Simulation summary

Calculations on triclinic RbMnO2 (P-1) with PBEsol+U (remark: not the ground state) yield a highest spin magnetic moment among all atomic sites of 3.800 μ_B.

With r2SCAN meta-GGA, we obtain for orthorhombic In2Al5GaSb2As6 (Fmm2) a reciprocal of the direction-averaged inverse hole effective mass of 0.193 m_e and a mixing energy relative to InAl3SbAs3 and InGa3SbAs3 in the Pmm2 structure of -2.816 meV per atom.

With r2SCAN+rVV10, we obtain for monoclinic NiBiF5 (C2/c) (remark: not the ground state) a calculated largest energy gap near the Fermi level of 2.889 eV and a calculated HOMO-LUMO energy gap ΔEHL of 2.889 eV.

Calculations on orthorhombic Cr3CoB2 (Fmm2) with DFT (PBEsol) yield a unit cell dimension a of 4.172 Å, a b lattice parameter of 7.079 Å, a c-axis lattice parameter of 7.209 Å, a calculated density of 7.380 g/cm3, an average distance from each atom to its closest neighbor of 2.134 Å and a mean nearest-neighbour (NN) distance of cobalt for a coordination number of 15 of 2.474 Å.

With DFT (PBEsol), we obtain for tetragonal CaCoMnGe2 (I-4m2) an average volume per atom of 16.2 Å³ per atom.

Calculations on the V_{Rh}^{0} defect in tetragonal BaIrRhSi2 (I-4m2) (supercell of 25 atoms) with r2SCAN meta-GGA yield a density of states within about 0.4 eV of the Fermi energy of 0.287 states/eV per atom.

With DFT (PBEsol), we obtain for the Pt_{Co}^{0} defect in tetragonal CoPt4 (I4/mmm) (supercell size: 25 atoms, chemical potential limit: Co-rich) an E_form of 0.36 eV.

Calculations on a (100)-oriented monoclinic RhAgTe4 surface (P2/m) (15.4 Å thick film) with HSE06 hybrid DFT (remark: doubtful) yield a work function Φ of 5.29 eV.

Calculations on a (100)-oriented tetragonal Sr2ScO3F surface (P4/nmm) (4.0 Å thick film) with SevenNet-0 (machine-learned potential) yield an E_surf of 0.68 J m-2.

Calculations on tetragonal TaCu2Al (P4mm) with r2SCAN meta-GGA yield a density of states within about 0.2 eV of the Fermi energy of 0.351 states/eV per atom and an average Fermi velocity of 6.248 10⁵ m/s.

Calculations on tetragonal LaRuAsO (P4/nmm) with DFT-LDA (remark: doubtful: it includes the strain energy of another functional's geometry) yield a ΔHf of -2.05 eV per atom.

Calculations on Ba3IrO7 (P4/mbm) with HSE06 hybrid DFT yield a magnetic moment per atom of 0.09 μB/atom.

With HSEsol, we obtain for a (010)-oriented monoclinic Cd3Hg2Se2Te3 surface (Cm) (4.5 Å thick film) a calculated smallest valence-to-conduction band gap at the same k-point of 2.319 eV.

With r2SCAN+rVV10, we obtain for the In_{Mo} defect in D019 MoIr3 (In doping level: 16.7%) a density of states within about 0.4 eV of the Fermi energy of 0.494 states/eV per atom.

Calculations on the P_{O} defect in trigonal mercury(II) oxide (HgO) (P3221) (on 1 of 12 sublattice sites) with r2SCAN+D3(BJ) yield a net spin magnetisation per cell of 1 μ_B and a highest spin magnetic moment among all atomic sites of 0.359 μ_B.

With r2SCAN meta-GGA, we obtain for the Al_{Si} defect (5-fold site) in orthorhombic Sr2Au4ZnSi3 (C222) (on 1 of 9 sublattice sites) a unit cell dimension a of 6.266 Å, a b lattice parameter of 6.287 Å, a c-axis lattice parameter of 10.27 Å, a mean dopant–neighbour distance over the 5 closest atoms of 2.601 Å and a per-atom volume change ΔV/V0 of 0.620 %.

With DFT (PBEsol), we obtain for a (001)-oriented orthorhombic LaPdSn surface (Pnma) (15.8 Å thick film) a work function Φ of 3.10 eV.

With DFT (PBEsol), we obtain for BaReF6 (R-3m) a calculated band gap of 1.59 eV.

With vdW-DF2, we obtain for cubic ScRhPtZn (F-43m) (remark: doubtful: it includes the strain energy of another functional's geometry) a ΔHf of -0.81 eV per atom.

Calculations on hexagonal Ba3Sr3Ca (P63/m) with r2SCAN meta-GGA yield an average volume per atom of 58.3 Å³ per atom.

With HSE06 hybrid DFT, we obtain for the (100) surface of NiIn2 (Fddd) (7.9 Å film) a density of states within about 0.2 eV of the Fermi energy of 0.366 states/eV per atom.

With N12, we obtain for the Ni_{Mn} defect in orthorhombic Mg3MnO4 (Cmmm) (on 1 of 8 sublattice sites) (remark: doubtful) a calculated largest energy gap near the Fermi level of 1.176 eV.

With DFT (PBEsol), we obtain for Ni substituting for Zn in LaZnC (C2/m) (1 in 8) a substitutional energy of 0.26 eV.

Calculations on RhCo (C2/m) with DFT (PBEsol) yield a closest atom–atom distance of 2.493 Å.